compound  symmetry  system  experimental value  method  remark  result
Cs2TeI4  I4/mmm  substitutional bromine impurity at the tellurium site, 1/4 substitution  -  DFT-PBEsol  doubtful  substitution energy E_sub 1.02 eV
Ra2MgMoO6  Fm-3m  -  -  DFT-HSE06  -  calculated largest energy gap near the Fermi level 3.478 eV; calculated energy of the lowest unoccupied state relative to the highest occupied state 3.478 eV
HfCu2Al  P6_3/mmc  neutral copper self-interstitial, 32-atom cell, chemical potentials of the pure elements  -  TM  doubtful: it includes the strain energy of another functional's geometry  E_form 0.03 eV
TiSnPt2S8  P2/m  neutral tin antisite on the sulfur site (site 4 of 4), 24-atom cell, chemical potentials of the pure elements  -  rVV10  -  E_form 0.65 eV
K4LiAg3Se4  I-42m  -  -  vdW-DF  doubtful  harmonic average of the effective mass of holes over crystal directions 0.540 mₑ
In2Ge  Fm-3m  -  -  DFT-r2SCAN  -  lattice parameter a 6.828 Å; mass density 6.306 g/cm³; mean distance to the closest neighbouring atom 2.957 Å; smallest interatomic separation 2.957 Å
YHI2  R3m  -  -  DFT-r2SCAN  -  harmonic average of the effective mass of holes over crystal directions 1.414 mₑ
Au2In3Sb  P-4m2  Zn substituting for Au, 1 in 8  -  DFT-r2SCAN  -  lattice parameter a 4.700 Å; c 6.635 Å; average distance from the dopant site to its 8 nearest neighbors 2.859 Å; atomic volume change ΔΩ/Ω_0 -0.208 %
Ca2AgIn5  I4/mmm  neutral In vacancy (next to 4 Ca and 8 In), 32-atom cell  -  DFT-r2SCAN  -  electronic DOS in a window of about ±0.4 eV centered on the Fermi energy 0.468 states/eV per atom
Fe6Ni8AlGa  Cmmm  -  -  DFT-HSE06  doubtful: the cells may be in different spin or electronic states, so their differences needn't come from the stated change  magnetic moment per atom 1.40 Bohr magnetons per atom
Fe6Al3InSi6  P1  -  -  SevenNet-0 (machine-learned potential)  -  polycrystalline shear modulus in the Voigt-Reuss-Hill approximation 42.54 GPa; Young's modulus E in the Hill approximation 116.7 GPa; maximum zone-centre phonon frequency ω_max of the modelled cell 466.5 cm^-1; mixing energy relative to Fe3Al2Si3 and Fe3In2Si3 in the P-1 structure -3.202 meV atom⁻¹; ν_VRH 0.372; longitudinal wave velocity of the polycrystalline aggregate 6.023 km/s
Fe3Ni  Immm  (010) slab, film thickness 9.8 Å  -  DFT-r2SCAN  -  electronic DOS in a window of about ±0.2 eV centered on the Fermi energy 0.726 states/eV per atom; spin polarisation in the vicinity of the Fermi level -63.47 %; maximum site-projected spin moment 2.956 μ_B
tetragonal BaMoO4  -  -  optical gap 4.3 eV (scheelite, powder, solid-state synthesis at 900 C, crystallite size 154 nm, UV-Vis absorption)  MVS  -  calculated largest energy gap near the Fermi level 4.838 eV; calculated energy of the lowest unoccupied state relative to the highest occupied state 4.838 eV
Ca5Mg  P4/mmm  (110) slab, film thickness 11.1 Å  -  DFT (LDA)  -  E_surf 0.56 J m-2
Ba2CdAsBi  Cmc2_1  (100) slab, film thickness 7.1 Å  -  DFT-HSE06  -  calculated band-gap energy 0.59 eV
Zr2ZnN  R-3m  (11-20) surface, 4.9 Å film  -  DFT-r2SCAN  -  calculated band-gap energy 0.00 eV
ScV2  I4/mmm  (110) slab, film thickness 11.2 Å  -  DFT-r2SCAN  -  E_surf 2.11 J m-2
ordered Na0.8Li0.2I  Immm  -  -  DFT-HSE06  -  atomic volume 32.7 Å³ per atom
ordered InP0.75Sb0.25  -  slab cut parallel to the (11-20) plane, ~11 Å slab cut parallel to {110} of the cubic parent structure, with Bi occupying the outermost Sb sites  -  DFT-r2SCAN  -  electron affinity χ 3.84 eV
CoNiInSb  Pmma  neutral indium antisite on the antimony site, 32-atom cell, chemical potentials of the pure elements  -  PET-OMat-S (machine-learned potential)  -  E_form 0.52 eV
Ca4Cu3Zn  Pmm2  neutral copper self-interstitial, supercell of 32 atoms  -  DFT-PBEsol  -  electronic DOS in a window of about ±0.4 eV centered on the Fermi energy 0.587 states/eV per atom
orthorhombic Cu2ZnGeS4  -  substitutional chlorine impurity at the sulfur site (site 1 of 3), 1/16 substitution  -  DFT-HSE06  doubtful: it includes the strain energy of another functional's geometry  substitution energy E_sub 0.78 eV
Na2ZnPH  P21/m  (100) surface, 6.0 Å film  -  DFT (LDA)  -  calculated band-gap energy 1.31 eV
RuAl2  Fddd  substitutional zirconium impurity at the aluminum site, 1/16 substitution  -  r²SCAN+D3(BJ)  -  substitution energy E_sub 1.96 eV
Ti3MnRh2  P4/mmm  neutral manganese vacancy, supercell of 24 atoms  -  DFT-r2SCAN  -  electronic DOS in a window of about ±0.4 eV centered on the Fermi energy 0.706 states/eV per atom
MnFe2Co  Pmm2  -  -  DFT-r2SCAN  -  magnetic moment per atom 2.68 Bohr magnetons per atom
Ti2GaC  R-3m  neutral carbon antisite on the gallium site, 64-atom cell, chemical potentials of the pure elements  -  r²SCAN+SOC  -  E_form 3.48 eV
Li2MgCoF6  R3  -  -  PBEsol+SOC  -  maximum site-projected spin moment 2.678 μ_B; highest atom-resolved orbital moment m_L in absolute value 0.158 μ_B
V3W3Cr2  Immm  -  -  GAM  -  calculated band-gap energy 0.00 eV
CdIn2S2Se2  C2  neutral cadmium vacancy, supercell of 35 atoms  -  DFT-PBEsol  -  total spin moment per cell 1.993 μ_B; maximum site-projected spin moment 0.336 μ_B
GeSi3C  R-3m  -  -  PET-OMat-S (machine-learned potential)  without LO-TO splitting  maximum zone-center phonon frequency (no LO-TO splitting) 858 cm^-1
MnGa2S3Te  P1  substitutional titanium impurity at the gallium site (site 1 of 2), 1/10 substitution  -  SOGGA  -  total spin moment per cell 24 μ_B; maximum site-projected spin moment 4.197 μ_B